DFT results

MnHgTe2 (space group R-3m), Ga dopant on a Hg site (Ga(Hg)), site fraction 1/7 | DFT (r2SCAN) (remark: doubtful: it relaxed to a cell whose proportions differ from the given one's by over 8%) | substitutional energy: -0.16 eV
ilmenite-type lithium niobate (space group R-3) | DFT (LDA) | theoretical largest energy gap near the Fermi level: 4.029 eV | theoretical gap between the highest occupied and lowest unoccupied levels: 4.029 eV; vs experimental value: LiNbO3 (trigonal, R3c): band gap = 4.0 eV
PdNiGe (space group P4/nmm), In dopant on a Pd site (In(Pd)), 25% In-doped | DFT (r2SCAN) | lattice parameter a: 3.792 Å | c lattice constant: 6.021 Å | average distance from the dopant site to its 13 nearest neighbors: 2.917 Å | relative change in volume per atom: 6.952 %
TiBi2FeO6 (space group R3), neutral Bi vacancy (V(Bi)) (site 2 of 2), relative to the pure elements, supercell of 30 atoms | r2SCAN+rVV10 (remark: doubtful: it includes the strain energy of another functional's geometry) | energy of formation: 0.23 eV